DFT results

CdMgSe (Cd content 88.6%) (F-43m), statistically disordered mixed crystal / r2SCAN+rVV10 / mean Cd–Se NN distance: 2.64 Å / mean Mg–Se NN distance: 2.57 Å